{"formula": "monoclinic ordered Ga0.625Al0.375P0.625As0.375", "sg": "Pm", "case": "oxygen incorporated on the phosphorus sublattice (site 5 of 5), substituted fraction x = 1/10", "xc": "r2SCAN", "substitutional energy [eV]": -1.15}
{"formula": "trigonal ordered PbSn2S1.5Se1.5(10-10)", "sg": "P-3m1", "case": "10.8 Å thin film", "xc": "LDA", "EA [eV]": 4.48}
{"formula": "tetragonal NbPd9Ag2", "sg": "P4/mmm", "case": "indium incorporated on the palladium sublattice (site 1 of 4), substituted fraction x = 1/18", "xc": "PBEsol", "mean density of states in a window of roughly ±0.4 eV centred on EF [states/eV per atom]": 0.862}
{"formula": "CuAlTe2", "sg": "I-42d", "case": "Nb substituting for Cu, 1 in 8", "xc": "PBEsol+SOC", "cell spin magnetic moment [μB]": 3.978, "maximum local spin moment [μB]": 1.958, "maximum magnitude of the site-projected orbital moment [μB]": 0.039}
{"formula": "Ba2LaPd4Sn3", "sg": "C222", "case": "Ca substituting for Ba, 1 in 6", "xc": "HSE06", "substitutional energy [eV]": 0.19}
{"formula": "rhombohedral Sc4Rh2CoZn", "sg": "R-3m", "case": "titanium incorporated on the scandium sublattice (next to 1 Co, 4 Rh, 6 Sc and 3 Zn), substituted fraction x = 1/16", "xc": "HISS", "mean density of states in a window of roughly ±0.4 eV centred on EF [states/eV per atom]": 0.343}
{"formula": "cubic NiCuAl2(110)", "sg": "Fm-3m", "case": "4.1 Å thin film", "xc": "LDA", "remark": "doubtful", "mean density of states in a window of roughly ±0.2 eV centred on EF [states/eV per atom]": 0.323}
{"formula": "tetragonal HfZr3NbN5", "sg": "I4mm", "case": "fluorine incorporated on the nitrogen sublattice (next to 4 Hf, 1 Nb and 1 Zr), substituted fraction x = 1/25", "xc": "SevenNet-l3i5 (machine-learned potential)", "substitutional energy [eV]": -0.15}
{"formula": "Ag5PdAl", "sg": "P1", "xc": "EAM (force field)", "arithmetic mean of the Voigt and Reuss shear moduli [GPa]": 34.39, "isotropic Young's modulus in the Voigt–Reuss–Hill (VRH) scheme [GPa]": 93.33, "highest phonon frequency at q = 0 for the cell used in the calculation [cm^-1]": 239.2, "ΔH_mix relative to Ag6Al (R-3) and Pd6Al (R-3) [meV/atom]": 28.23, "Poisson's ratio (Voigt–Reuss–Hill average)": 0.357, "polycrystalline longitudinal sound velocity [km/s]": 4.001}
{"formula": "rhombohedral SrAu3", "sg": "R-3m", "xc": "PBEsol", "average volume per atom [Å³/atom]": 23.4}
{"formula": "FrTl2In", "sg": "P21/m", "case": "neutral Tl vacancy (site 2 of 2), 32-atom cell, from the pure elements", "xc": "SG4", "remark": "doubtful: it includes the strain energy of another functional's geometry", "formation enthalpy [eV]": 0.39}
{"formula": "Y2PTe", "sg": "P63/mmc", "case": "(11-20) surface, 6.1 Å film", "xc": "r2SCAN", "mean density of states in a window of roughly ±0.2 eV centred on EF [states/eV per atom]": 0.573}
{"formula": "cubic MnRhNiGa", "sg": "F-43m", "xc": "r2SCAN", "mean density of states in a window of roughly ±0.4 eV centred on EF [states/eV per atom]": 0.329, "spin polarization near EF [%]": 10.61, "maximum local spin moment [μB]": 3.858}
{"formula": "tetragonal ZrTiCu", "sg": "P4/nmm", "case": "hafnium incorporated on the titanium sublattice, substituted fraction x = 1/8", "xc": "HSE06", "mean density of states in a window of roughly ±0.4 eV centred on EF [states/eV per atom]": 0.507}
{"formula": "rhombohedral PtPdAgB", "sg": "R3m", "case": "neutral missing boron atom, supercell size: 28 atoms", "xc": "r2SCAN", "mean density of states in a window of roughly ±0.4 eV centred on EF [states/eV per atom]": 0.288}
{"formula": "tetragonal Sc2Ag3(110)", "sg": "I4/mmm", "case": "7.4 Å thin film", "xc": "HSE06", "computed energy gap [eV]": 0.00}